S2 Ti1 [C2/m], sheet, 1 layer thick by DFT-LDA → work function Φ 5.98 eV
In4Ga3BP8 [P2], neutral O interstitial, 32-atom cell by DD-r2SCANH → calculated largest energy gap near the Fermi level 1.736 eV, calculated energy separation between the highest filled and lowest empty states 1.736 eV
Ag2 As1 S3 [Imm2] by DFT (PBEsol) → calculated bandgap 0.00 eV
Mo2 S2 Se1 Te1 [Cm] by r2SCAN+D3(BJ) → E_form -0.77 eV per atom
Sr2Ag [Pnma] by HSE06 hybrid DFT → calculated bandgap 0.00 eV
Ca2 Mg4 Zn1, (0001) film, thickness: approx. 15 Å, indexing: ordered cell, substitution: Li for outermost Mg by r2SCAN meta-GGA → density of electronic states g(E) within roughly 0.2 eV on either side of the Fermi level 0.600 states/eV per atom
Al1 Pt3 Sc2 [R-3m], point defect O_i (q = 0), 24-atom simulation cell by DFT-LDA → density of electronic states g(E) within roughly 0.4 eV on either side of the Fermi level 0.519 states/eV per atom
Ru5 Si4 Ti1(110) slab [P4/mmm], film thickness 8.3 Å by HSE06 hybrid DFT → calculated bandgap 0.00 eV
CdSbI [P21/m], sheet, 1 layer by HISS+SOC → calculated lowest direct bandgap 1.190 eV
Ge1 Sn1 Te3 [P-31m] by r2SCAN+rVV10 → mean atomic volume 31.9 Å3/atom
Cl1 F3 Pd1 Rb2 [Amm2] by DFT (PBEsol) → mean atomic volume 22.2 Å3/atom
Ni1 Pt1 S4 [P2/m] by DFT-LDA (remark: doubtful: it includes the strain energy of another functional's geometry) → E_form -0.47 eV per atom
Bi1 In2 Ni2 [P3m1], point defect Ag_Bi, site fraction 1/6 by r2SCAN meta-GGA → density of electronic states g(E) within roughly 0.4 eV on either side of the Fermi level 0.431 states/eV per atom
HfNAt, sheet by HISS → calculated largest energy gap near the Fermi level 2.466 eV, calculated energy separation between the highest filled and lowest empty states 2.466 eV
Ge2 Ir1 Ti2 [P4/mnc] by DFT-LDA → density of electronic states g(E) within roughly 0.4 eV on either side of the Fermi level 0.684 states/eV per atom
ordered HfSe1.5Te0.5 [P3m1], point defect As_Te (site 1 of 2), site fraction 1/8 by SG4 → density of electronic states g(E) within roughly 0.4 eV on either side of the Fermi level 0.191 states/eV per atom
Sb2 Si1 Y4 [I-42d], point defect Ti_Y, site fraction 1/16 by r2SCAN meta-GGA → substitution energy 1.16 eV
α-NiMoO4 [C2/m], Pt substituting for Mo (site 1 of 2), 1 in 4 by PBEsol+DMFT → largest long-lived d-shell local moment in the paramagnetic state 1.814 Bohr magnetons, largest instantaneous d-shell magnetic moment 1.875 Bohr magnetons
In1 Ir4 Se8 [F-43m] by r2SCAN meta-GGA → E_form -0.41 eV per atom
ordered K0.6Na0.4I [Immm], point defect Te_I (next to 4 K and 2 Na), site fraction 1/15 by evGW@r2SCAN (remark: doubtful) → calculated largest energy gap near the Fermi level 3.437 eV
HfZrAg2, (110) film, about 7 Å thick, with Lu for the outermost Zr by DFT (PBEsol) → density of electronic states g(E) within roughly 0.2 eV on either side of the Fermi level 0.848 states/eV per atom
Si3 Y4 Zr1 [P-31m] by SCAN → density of electronic states g(E) within roughly 0.4 eV on either side of the Fermi level 0.678 states/eV per atom
Ti6CrMnIr4 [Amm2] by PET-OMat-S (machine-learned potential) → E_form -0.74 eV per atom
Hg1 Te3 Zn2(010) slab [Cc], film thickness 13.2 Å by HSE06 hybrid DFT → mean nearest-neighbor separation 2.657 Å, distance between the top and bottom atomic planes of the slab 11.46 Å, minimum atomic pair distance r_min 2.593 Å
Al3 Ga4 N5 P2 [Cm], point defect Ge_Ga (site 3 of 4), site fraction 1/8 by PET-OMat-S (machine-learned potential) → substitution energy 1.46 eV
Ag1 Be1 Cl4 Cu1 [I-4] by M06-SX → mean atomic volume 22.5 Å3/atom
ordered Sr0.5Ca0.5N2 [C2], point defect Eu_Sr, site fraction 1/4 by DFT (PBEsol) → cell length a 6.381 Å, unit-cell parameter b 3.990 Å, c 6.535 Å, average nearest-neighbor distance at the 10-coordinate dopant site 2.612 Å, relative change in mean atomic volume -1.483 %
B3PAsSb [Cm], (010) surface, 3.4 Å film by r2SCAN meta-GGA → calculated lowest direct bandgap 1.666 eV
BaCu2S2 [Pnma], (001) surface, 10.2 Å film by DFT (PBEsol) → electron affinity (EA) 2.14 eV
Ag4 In1 [I4/m], point defect Li_Ag, with 25% lithium by HSE06 hybrid DFT → density of electronic states g(E) within roughly 0.4 eV on either side of the Fermi level 0.244 states/eV per atom
Ag1 Au3 In4 O8 [R-3m] by HSE06 hybrid DFT → harmonic mean of the directional hole effective masses 0.494 m_0, mixing energy relative to AgInO2 and AuInO2 in the R-3m structure -11.15 meV atom⁻¹
Ag1 Rh2 Si1(110) slab [P4/mmm], film thickness 8.1 Å by optB86b-vdW → density of electronic states g(E) within roughly 0.2 eV on either side of the Fermi level 0.754 states/eV per atom